Calculated properties

rev-vdW-DF2 gives a free-standing 2D crystal of ordered Sn0.5Ge0.5Sb2Te4 (C2/m) (1 layer) an electron affinity of 4.38 eV. r2SCAN+D3(BJ) predicts that a sheet of InGaS2 (R3m) (4 layers) (remark: doubtful) has an electron affinity of 4.09 eV.